First-principles data

the gas-phase dissociation TiCl3(NH2) → TiCl2(NH2) + Cl by PBE0-D3(BJ)//ωB97X-D3(BJ) (remark: not checked against measurements) => bond dissociation energy at 0 K 3.95 eV